compound; symmetry; system; theory; result
AgAuGaAlTe4; I-4, No. 82; temperature: 600, bands: hse06, carriers: holes, doping: 19; AMSET without the carriers' screening of phonons (r2SCAN's bands fitted to HSE06's, with spin-orbit coupling); "hole mobility at 600 K (AMSET) 46 cm2/V·s; hole mobility μh at 600 K along the second-highest-mobility axis (AMSET) 40 cm2/V·s; POP share of the total hole scattering rate at 600 K (pure crystal) 95 %; Fröhlich scattering rate for holes in the pristine material at 600 K 78.0 per ps; hole mobility at p = 10¹⁹ cm⁻³ and 600 K (AMSET) 37 cm2/V·s; hole conductivity σp from AMSET (10¹⁹ holes/cm³, 600 K) 59 S/cm"
NaIn5Te8; I-4m2; temperature: 600, bands: hse06, carriers: holes, doping: 19; AMSET without the carriers' screening of phonons (r2SCAN's bands fitted to HSE06's, with spin-orbit coupling); "hole mobility at 600 K (AMSET) 5 cm2/V·s; hole mobility μh at 600 K along the second-highest-mobility axis (AMSET) 6 cm2/V·s; POP share of the total hole scattering rate at 600 K (pure crystal) 92 %; Fröhlich scattering rate for holes in the pristine material at 600 K 220.4 per ps; hole mobility at p = 10¹⁹ cm⁻³ and 600 K (AMSET) 5 cm2/V·s; hole conductivity σp from AMSET (10¹⁹ holes/cm³, 600 K) 8 S/cm"
CdZnSb2; P2_1/c, No. 14; -; AMSET without the carriers' screening of phonons (r2SCAN's bands fitted to HSE06's, with spin-orbit coupling); "hole mobility at 600 K (AMSET) 168 cm2/V·s; AMSET power factor S²σ at optimal hole doping at 600 K 30.5 μW/(cm K²); thermoelectric power from AMSET for 10¹⁹ holes/cm³ at 600 K 290 μV K⁻¹; figure of merit zT at 600 K and optimal hole doping, using an assumed value of κl 0.99; hole mobility μh at 600 K along the second-highest-mobility axis (AMSET) 185 cm2/V·s; Fröhlich scattering rate for holes in the pristine material at 600 K 35.3 per ps"
Cu3Au3Nb2Se8; P222; -; AMSET without the carriers' screening of phonons (r2SCAN's bands fitted to HSE06's, with spin-orbit coupling); "hole mobility at 600 K (AMSET) 81 cm2/V·s; AMSET power factor S²σ at optimal hole doping at 600 K 19.7 μW/(cm K²); thermoelectric power from AMSET for 10¹⁹ holes/cm³ at 600 K 384 μV K⁻¹; figure of merit zT at 600 K and optimal hole doping, using an assumed value of κl 0.81; hole mobility μh at 600 K along the second-highest-mobility axis (AMSET) 113 cm2/V·s; Fröhlich scattering rate for holes in the pristine material at 600 K 31.4 per ps"
K2TlGaSn4; Cc, No. 9; temperature: 600, bands: hse06, carriers: holes, doping: 19; AMSET without the carriers' screening of phonons (r2SCAN's bands fitted to HSE06's, with spin-orbit coupling); "hole mobility at 600 K (AMSET) 180 cm2/V·s; hole mobility μh at 600 K along the second-highest-mobility axis (AMSET) 183 cm2/V·s; POP share of the total hole scattering rate at 600 K (pure crystal) 82 %; Fröhlich scattering rate for holes in the pristine material at 600 K 17.0 per ps; hole mobility at p = 10¹⁹ cm⁻³ and 600 K (AMSET) 133 cm2/V·s; hole conductivity σp from AMSET (10¹⁹ holes/cm³, 600 K) 214 S/cm"
MgNb4Se8; F-43m, No. 216; temperature: 600, bands: hse06, carriers: holes, doping: 19; AMSET without the carriers' screening of phonons (r2SCAN's bands fitted to HSE06's, with spin-orbit coupling); "hole mobility at 600 K (AMSET) 2 cm2/V·s; hole mobility μh at 600 K along the second-highest-mobility axis (AMSET) 2 cm2/V·s; POP share of the total hole scattering rate at 600 K (pure crystal) 95 %; Fröhlich scattering rate for holes in the pristine material at 600 K 216.6 per ps; hole mobility at p = 10¹⁹ cm⁻³ and 600 K (AMSET) 1 cm2/V·s; hole conductivity σp from AMSET (10¹⁹ holes/cm³, 600 K) 2 S/cm"
Cu2CdSiTe2Se2; Fmm2; -; AMSET without the carriers' screening of phonons (r2SCAN's bands fitted to HSE06's, with spin-orbit coupling); "hole mobility at 600 K (AMSET) 41 cm2/V·s; AMSET power factor S²σ at optimal hole doping at 600 K 24.3 μW/(cm K²); thermoelectric power from AMSET for 10¹⁹ holes/cm³ at 600 K 365 μV K⁻¹; figure of merit zT at 600 K and optimal hole doping, using an assumed value of κl 0.60; hole mobility μh at 600 K along the second-highest-mobility axis (AMSET) 31 cm2/V·s; Fröhlich scattering rate for holes in the pristine material at 600 K 70.4 per ps"
Sc4C3; I-43d, No. 220; -; AMSET without the carriers' screening of phonons (r2SCAN's bands fitted to HSE06's, with spin-orbit coupling); "hole mobility at 600 K (AMSET) 146 cm2/V·s; AMSET power factor S²σ at optimal hole doping at 600 K 26.3 μW/(cm K²); thermoelectric power from AMSET for 10¹⁹ holes/cm³ at 600 K 279 μV K⁻¹; figure of merit zT at 600 K and optimal hole doping, using an assumed value of κl 0.84; hole mobility μh at 600 K along the second-highest-mobility axis (AMSET) 146 cm2/V·s; Fröhlich scattering rate for holes in the pristine material at 600 K 48.3 per ps"
ZnInSbTe; Pca2_1, No. 29; temperature: 600, bands: hse06, carriers: holes, doping: 19; AMSET without the carriers' screening of phonons (r2SCAN's bands fitted to HSE06's, with spin-orbit coupling); "hole mobility at 600 K (AMSET) 52 cm2/V·s; hole mobility μh at 600 K along the second-highest-mobility axis (AMSET) 48 cm2/V·s; POP share of the total hole scattering rate at 600 K (pure crystal) 94 %; Fröhlich scattering rate for holes in the pristine material at 600 K 63.7 per ps; hole mobility at p = 10¹⁹ cm⁻³ and 600 K (AMSET) 39 cm2/V·s; hole conductivity σp from AMSET (10¹⁹ holes/cm³, 600 K) 63 S/cm"
LiZrPdIn; F-43m, No. 216; temperature: 600, bands: hse06, carriers: holes, doping: 19; AMSET without the carriers' screening of phonons (r2SCAN's bands fitted to HSE06's, with spin-orbit coupling); "hole mobility at 600 K (AMSET) 46 cm2/V·s; hole mobility μh at 600 K along the second-highest-mobility axis (AMSET) 46 cm2/V·s; POP share of the total hole scattering rate at 600 K (pure crystal) 93 %; Fröhlich scattering rate for holes in the pristine material at 600 K 48.8 per ps; hole mobility at p = 10¹⁹ cm⁻³ and 600 K (AMSET) 40 cm2/V·s; hole conductivity σp from AMSET (10¹⁹ holes/cm³, 600 K) 64 S/cm"
Ba3SnS; Pnma, No. 62; temperature: 600, bands: hse06, carriers: holes, doping: 19; AMSET without the carriers' screening of phonons (r2SCAN's bands fitted to HSE06's, with spin-orbit coupling); "hole mobility at 600 K (AMSET) 1 cm2/V·s; hole mobility μh at 600 K along the second-highest-mobility axis (AMSET) 1 cm2/V·s; POP share of the total hole scattering rate at 600 K (pure crystal) 91 %; Fröhlich scattering rate for holes in the pristine material at 600 K 383.1 per ps; hole mobility at p = 10¹⁹ cm⁻³ and 600 K (AMSET) 1 cm2/V·s; hole conductivity σp from AMSET (10¹⁹ holes/cm³, 600 K) 2 S/cm"
InAlSb2; R3m, No. 160; temperature: 600, bands: hse06, carriers: holes, doping: 19; AMSET without the carriers' screening of phonons (r2SCAN's bands fitted to HSE06's, with spin-orbit coupling); "hole mobility at 600 K (AMSET) 190 cm2/V·s; hole mobility μh at 600 K along the second-highest-mobility axis (AMSET) 250 cm2/V·s; POP share of the total hole scattering rate at 600 K (pure crystal) 84 %; Fröhlich scattering rate for holes in the pristine material at 600 K 23.9 per ps; hole mobility at p = 10¹⁹ cm⁻³ and 600 K (AMSET) 107 cm2/V·s; hole conductivity σp from AMSET (10¹⁹ holes/cm³, 600 K) 171 S/cm"
BaCuScTe3; Cmcm, No. 63; temperature: 600, bands: hse06, carriers: holes, doping: 19; AMSET without the carriers' screening of phonons (r2SCAN's bands fitted to HSE06's, with spin-orbit coupling); "hole mobility at 600 K (AMSET) 28 cm2/V·s; hole mobility μh at 600 K along the second-highest-mobility axis (AMSET) 31 cm2/V·s; POP share of the total hole scattering rate at 600 K (pure crystal) 99 %; Fröhlich scattering rate for holes in the pristine material at 600 K 164.5 per ps; hole mobility at p = 10¹⁹ cm⁻³ and 600 K (AMSET) 25 cm2/V·s; hole conductivity σp from AMSET (10¹⁹ holes/cm³, 600 K) 40 S/cm"
La3CuO6; P2/m, No. 10; -; AMSET without the carriers' screening of phonons (r2SCAN's bands fitted to HSE06's, with spin-orbit coupling); "hole mobility at 600 K (AMSET) 1 cm2/V·s; AMSET power factor S²σ at optimal hole doping at 600 K 2.3 μW/(cm K²); thermoelectric power from AMSET for 10¹⁹ holes/cm³ at 600 K 508 μV K⁻¹; figure of merit zT at 600 K and optimal hole doping, using an assumed value of κl 0.12; hole mobility μh at 600 K along the second-highest-mobility axis (AMSET) 1 cm2/V·s; Fröhlich scattering rate for holes in the pristine material at 600 K 569.4 per ps"
CdTe2; Pa-3, No. 205; temperature: 600, bands: hse06, carriers: holes, doping: 19; AMSET without the carriers' screening of phonons (r2SCAN's bands fitted to HSE06's, with spin-orbit coupling); "hole mobility at 600 K (AMSET) 35 cm2/V·s; hole mobility μh at 600 K along the second-highest-mobility axis (AMSET) 35 cm2/V·s; POP share of the total hole scattering rate at 600 K (pure crystal) 95 %; Fröhlich scattering rate for holes in the pristine material at 600 K 114.8 per ps; hole mobility at p = 10¹⁹ cm⁻³ and 600 K (AMSET) 33 cm2/V·s; hole conductivity σp from AMSET (10¹⁹ holes/cm³, 600 K) 53 S/cm"
Pb4MgSe5; C2/m, No. 12; temperature: 600, bands: hse06, carriers: holes, doping: 19; AMSET without the carriers' screening of phonons (r2SCAN's bands fitted to HSE06's, with spin-orbit coupling); "hole mobility at 600 K (AMSET) 68 cm2/V·s; hole mobility μh at 600 K along the second-highest-mobility axis (AMSET) 69 cm2/V·s; POP share of the total hole scattering rate at 600 K (pure crystal) 97 %; Fröhlich scattering rate for holes in the pristine material at 600 K 127.4 per ps; hole mobility at p = 10¹⁹ cm⁻³ and 600 K (AMSET) 63 cm2/V·s; hole conductivity σp from AMSET (10¹⁹ holes/cm³, 600 K) 102 S/cm"
Sn5TeS4; Cc, No. 9; temperature: 600, bands: hse06, carriers: holes, doping: 19; AMSET without the carriers' screening of phonons (r2SCAN's bands fitted to HSE06's, with spin-orbit coupling); "hole mobility at 600 K (AMSET) 8 cm2/V·s; hole mobility μh at 600 K along the second-highest-mobility axis (AMSET) 7 cm2/V·s; POP share of the total hole scattering rate at 600 K (pure crystal) 83 %; Fröhlich scattering rate for holes in the pristine material at 600 K 174.1 per ps; hole mobility at p = 10¹⁹ cm⁻³ and 600 K (AMSET) 7 cm2/V·s; hole conductivity σp from AMSET (10¹⁹ holes/cm³, 600 K) 12 S/cm"
In4S3; C2/m, No. 12; temperature: 600, bands: hse06, carriers: holes, doping: 19; AMSET without the carriers' screening of phonons (r2SCAN's bands fitted to HSE06's, with spin-orbit coupling); "hole mobility at 600 K (AMSET) 7 cm2/V·s; hole mobility μh at 600 K along the second-highest-mobility axis (AMSET) 7 cm2/V·s; POP share of the total hole scattering rate at 600 K (pure crystal) 94 %; Fröhlich scattering rate for holes in the pristine material at 600 K 289.0 per ps; hole mobility at p = 10¹⁹ cm⁻³ and 600 K (AMSET) 6 cm2/V·s; hole conductivity σp from AMSET (10¹⁹ holes/cm³, 600 K) 10 S/cm"
MgZn3Sb4; P2_1, No. 4; temperature: 600, bands: hse06, carriers: holes, doping: 19; AMSET without the carriers' screening of phonons (r2SCAN's bands fitted to HSE06's, with spin-orbit coupling); "hole mobility at 600 K (AMSET) 159 cm2/V·s; hole mobility μh at 600 K along the second-highest-mobility axis (AMSET) 137 cm2/V·s; POP share of the total hole scattering rate at 600 K (pure crystal) 96 %; Fröhlich scattering rate for holes in the pristine material at 600 K 32.1 per ps; hole mobility at p = 10¹⁹ cm⁻³ and 600 K (AMSET) 136 cm2/V·s; hole conductivity σp from AMSET (10¹⁹ holes/cm³, 600 K) 217 S/cm"
CdI2-type NiO2; -; -; AMSET without the carriers' screening of phonons (r2SCAN's bands fitted to HSE06's, with spin-orbit coupling); "hole mobility at 600 K (AMSET) 11 cm2/V·s; AMSET power factor S²σ at optimal hole doping at 600 K 33.4 μW/(cm K²); thermoelectric power from AMSET for 10¹⁹ holes/cm³ at 600 K 592 μV K⁻¹; figure of merit zT at 600 K and optimal hole doping, using an assumed value of κl 1.18; hole mobility μh at 600 K along the second-highest-mobility axis (AMSET) 10 cm2/V·s; Fröhlich scattering rate for holes in the pristine material at 600 K 42.7 per ps"
Ag3TaTe4; P-43m, No. 215; temperature: 600, bands: hse06, carriers: holes, doping: 19; AMSET without the carriers' screening of phonons (r2SCAN's bands fitted to HSE06's, with spin-orbit coupling); "hole mobility at 600 K (AMSET) 69 cm2/V·s; hole mobility μh at 600 K along the second-highest-mobility axis (AMSET) 69 cm2/V·s; POP share of the total hole scattering rate at 600 K (pure crystal) 86 %; Fröhlich scattering rate for holes in the pristine material at 600 K 37.4 per ps; hole mobility at p = 10¹⁹ cm⁻³ and 600 K (AMSET) 45 cm2/V·s; hole conductivity σp from AMSET (10¹⁹ holes/cm³, 600 K) 72 S/cm"
LaY3Rh3PtSbTe3; Amm2, No. 38; temperature: 600, bands: hse06, carriers: holes, doping: 19; AMSET without the carriers' screening of phonons (r2SCAN's bands fitted to HSE06's, with spin-orbit coupling); "hole mobility at 600 K (AMSET) 258 cm2/V·s; hole mobility μh at 600 K along the second-highest-mobility axis (AMSET) 252 cm2/V·s; POP share of the total hole scattering rate at 600 K (pure crystal) 98 %; Fröhlich scattering rate for holes in the pristine material at 600 K 26.1 per ps; hole mobility at p = 10¹⁹ cm⁻³ and 600 K (AMSET) 185 cm2/V·s; hole conductivity σp from AMSET (10¹⁹ holes/cm³, 600 K) 297 S/cm"
LiHfZrIr2CuSn2; R3m, No. 160; temperature: 600, bands: hse06, carriers: holes, doping: 19; AMSET without the carriers' screening of phonons (r2SCAN's bands fitted to HSE06's, with spin-orbit coupling); "hole mobility at 600 K (AMSET) 19 cm2/V·s; hole mobility μh at 600 K along the second-highest-mobility axis (AMSET) 19 cm2/V·s; POP share of the total hole scattering rate at 600 K (pure crystal) 92 %; Fröhlich scattering rate for holes in the pristine material at 600 K 98.0 per ps; hole mobility at p = 10¹⁹ cm⁻³ and 600 K (AMSET) 18 cm2/V·s; hole conductivity σp from AMSET (10¹⁹ holes/cm³, 600 K) 29 S/cm"
BaAgCuSiTe4; I-4, No. 82; temperature: 600, bands: hse06, carriers: holes, doping: 19; AMSET without the carriers' screening of phonons (r2SCAN's bands fitted to HSE06's, with spin-orbit coupling); "hole mobility at 600 K (AMSET) 16 cm2/V·s; hole mobility μh at 600 K along the second-highest-mobility axis (AMSET) 18 cm2/V·s; POP share of the total hole scattering rate at 600 K (pure crystal) 95 %; Fröhlich scattering rate for holes in the pristine material at 600 K 140.0 per ps; hole mobility at p = 10¹⁹ cm⁻³ and 600 K (AMSET) 15 cm2/V·s; hole conductivity σp from AMSET (10¹⁹ holes/cm³, 600 K) 24 S/cm"
BiNb3SbTe5; Fmm2; temperature: 600, bands: hse06, carriers: holes, doping: 19; AMSET without the carriers' screening of phonons (r2SCAN's bands fitted to HSE06's, with spin-orbit coupling); "hole mobility at 600 K (AMSET) 67 cm2/V·s; hole mobility μh at 600 K along the second-highest-mobility axis (AMSET) 63 cm2/V·s; POP share of the total hole scattering rate at 600 K (pure crystal) 89 %; Fröhlich scattering rate for holes in the pristine material at 600 K 20.3 per ps; hole mobility at p = 10¹⁹ cm⁻³ and 600 K (AMSET) 53 cm2/V·s; hole conductivity σp from AMSET (10¹⁹ holes/cm³, 600 K) 85 S/cm"
Ag2Al2Te3S; C2; -; AMSET without the carriers' screening of phonons (r2SCAN's bands fitted to HSE06's, with spin-orbit coupling); "hole mobility at 600 K (AMSET) 18 cm2/V·s; AMSET power factor S²σ at optimal hole doping at 600 K 5.9 μW/(cm K²); thermoelectric power from AMSET for 10¹⁹ holes/cm³ at 600 K 360 μV K⁻¹; figure of merit zT at 600 K and optimal hole doping, using an assumed value of κl 0.28; hole mobility μh at 600 K along the second-highest-mobility axis (AMSET) 14 cm2/V·s; Fröhlich scattering rate for holes in the pristine material at 600 K 112.3 per ps"
Cs3In13As10; R3m; temperature: 600, bands: hse06, carriers: holes, doping: 19; AMSET without the carriers' screening of phonons (r2SCAN's bands fitted to HSE06's, with spin-orbit coupling); "hole mobility at 600 K (AMSET) 22 cm2/V·s; hole mobility μh at 600 K along the second-highest-mobility axis (AMSET) 22 cm2/V·s; POP share of the total hole scattering rate at 600 K (pure crystal) 94 %; Fröhlich scattering rate for holes in the pristine material at 600 K 80.6 per ps; hole mobility at p = 10¹⁹ cm⁻³ and 600 K (AMSET) 17 cm2/V·s; hole conductivity σp from AMSET (10¹⁹ holes/cm³, 600 K) 28 S/cm"
orthorhombic AgInS2; -; temperature: 600, bands: hse06, carriers: holes, doping: 19; AMSET without the carriers' screening of phonons (r2SCAN's bands fitted to HSE06's, with spin-orbit coupling); "hole mobility at 600 K (AMSET) 6 cm2/V·s; hole mobility μh at 600 K along the second-highest-mobility axis (AMSET) 5 cm2/V·s; POP share of the total hole scattering rate at 600 K (pure crystal) 88 %; Fröhlich scattering rate for holes in the pristine material at 600 K 192.4 per ps; hole mobility at p = 10¹⁹ cm⁻³ and 600 K (AMSET) 5 cm2/V·s; hole conductivity σp from AMSET (10¹⁹ holes/cm³, 600 K) 8 S/cm"
Cu2ZnGeTeS3; Cm, No. 8; -; AMSET without the carriers' screening of phonons (r2SCAN's bands fitted to HSE06's, with spin-orbit coupling); "hole mobility at 600 K (AMSET) 27 cm2/V·s; AMSET power factor S²σ at optimal hole doping at 600 K 22.5 μW/(cm K²); thermoelectric power from AMSET for 10¹⁹ holes/cm³ at 600 K 450 μV K⁻¹; figure of merit zT at 600 K and optimal hole doping, using an assumed value of κl 0.83; hole mobility μh at 600 K along the second-highest-mobility axis (AMSET) 16 cm2/V·s; Fröhlich scattering rate for holes in the pristine material at 600 K 80.6 per ps"
KBiTe2; R-3m, No. 166; temperature: 600, bands: hse06, carriers: holes, doping: 19; AMSET without the carriers' screening of phonons (r2SCAN's bands fitted to HSE06's, with spin-orbit coupling); "hole mobility at 600 K (AMSET) 3 cm2/V·s; hole mobility μh at 600 K along the second-highest-mobility axis (AMSET) 4 cm2/V·s; POP share of the total hole scattering rate at 600 K (pure crystal) 95 %; Fröhlich scattering rate for holes in the pristine material at 600 K 446.5 per ps; hole mobility at p = 10¹⁹ cm⁻³ and 600 K (AMSET) 2 cm2/V·s; hole conductivity σp from AMSET (10¹⁹ holes/cm³, 600 K) 4 S/cm"
Cu2HgO2; P4_12_12, No. 92; temperature: 600, bands: hse06, carriers: holes, doping: 19; AMSET without the carriers' screening of phonons (r2SCAN's bands fitted to HSE06's, with spin-orbit coupling); "hole mobility at 600 K (AMSET) 2 cm2/V·s; hole mobility μh at 600 K along the second-highest-mobility axis (AMSET) 1 cm2/V·s; POP share of the total hole scattering rate at 600 K (pure crystal) 90 %; Fröhlich scattering rate for holes in the pristine material at 600 K 232.8 per ps; hole mobility at p = 10¹⁹ cm⁻³ and 600 K (AMSET) 2 cm2/V·s; hole conductivity σp from AMSET (10¹⁹ holes/cm³, 600 K) 3 S/cm"
In4Ga3N7; P3_1, No. 144; temperature: 600, bands: hse06, carriers: holes, doping: 19; AMSET without the carriers' screening of phonons (r2SCAN's bands fitted to HSE06's, with spin-orbit coupling); "hole mobility at 600 K (AMSET) 19 cm2/V·s; hole mobility μh at 600 K along the second-highest-mobility axis (AMSET) 17 cm2/V·s; POP share of the total hole scattering rate at 600 K (pure crystal) 88 %; Fröhlich scattering rate for holes in the pristine material at 600 K 72.0 per ps; hole mobility at p = 10¹⁹ cm⁻³ and 600 K (AMSET) 13 cm2/V·s; hole conductivity σp from AMSET (10¹⁹ holes/cm³, 600 K) 20 S/cm"